Computed values

## ZnCoTi2 in P4/mmm
r²SCAN results
density of states within about 0.2 eV of the Fermi energy: 0.872 states/eV per atom
average vF: 2.662 10⁵ m/s

## titanium monoselenide in P-6m2
r²SCAN results
density of states within about 0.2 eV of the Fermi energy: 0.198 states/eV per atom
average vF: 2.375 10⁵ m/s
Voigt–Reuss–Hill shear modulus: 87.04 GPa
E_VRH: 211.5 GPa
single-crystal elastic constant C11: 195.2 GPa
single-crystal elastic constant C12: 69.42 GPa

## Mg3Sc2Co2 in C2/m, -0.8% uniaxial strain along [001]
OFR2 results
density of states within about 0.2 eV of the Fermi energy: 0.644 states/eV per atom

## VPd3 in Pm-3m, +1.5% uniaxial strain along [001]
LDA results
density of states within about 0.2 eV of the Fermi energy: 1.199 states/eV per atom
spin polarization P close to the Fermi level: 89.65 %
maximum local spin moment: 1.225 μB